Calculated properties

Compound; Symmetry; Case; Functional; Result
(10-10)-oriented MoTaSi surface; P-62m; 17.9 Å film; DFT (PBEsol); specific surface energy 3.03 J/m²
(1 0 0)-oriented RhRu3 surface; Imm2; 5.4 Å film; DFT (r2SCAN); E_vac − EF 4.56 eV